Task: estimate the r2SCAN result for diniobium nitride [Pnnm].
Answer: net magnetization 0.00 Bohr magnetons per atom

Task: estimate the r2SCAN+rVV10 result for In5SnBi3 [P-43m].
Answer: net magnetization 0.00 Bohr magnetons per atom

Q: What does HSE06 give for MgBe3O4 [Pmn21]?
A: The net magnetization is 0.00 Bohr magnetons per atom.

Task: estimate the r2SCAN result for ordered Sc0.75Ga0.25N [Cmmm].
Answer: net magnetization 0.00 Bohr magnetons per atom